Computed values

| crystal | space group | method | total magnetic moment per atom [Bohr magnetons per atom] |
|---|---|---|---|
| TaCo2P3 | P-6m2 | r2SCAN | 0.00 |
| LaRuIrBe2 | I-4m2 | r2SCAN | 0.00 |
| Na2MgGeS4 | I-42m | r2SCAN | 0.00 |
| BaMg2Au4Si2 | P4/mmm | PBEsol | 0.00 |
| Li4CdSb2 | R3m | r2SCAN+rVV10 | 0.00 |
| LiZrCu4 | F-43m | r2SCAN | 0.00 |
| KScOF2 | P4/mmm | r2SCAN+rVV10 | 0.00 |
| Sb2O3 | P21/c | r2SCAN | 0.00 |